{"formula": "amorphous InGaZnO4 generated with a cooling rate of 270 K/ps", "case": "O atom (bonded to 1 In and 3 Zn; 3.12 Å from the defect) at an O vacancy holding two H (charge +2; as one H on metal and a hydroxyl; the missing O was bonded to 3 Zn; nearest metals Zn at 1.8 Å, Zn at 2.2 Å, Zn at 2.5 Å, Zn at 3.2 Å and In at 3.7 Å)", "xc": "r²SCAN", "remark": "such values missed their lab check; a learned potential made the glass", "C_Q (e²qQ/h) of ¹⁷O [MHz]": 0.49, "electric field gradient asymmetry parameter": 0.65}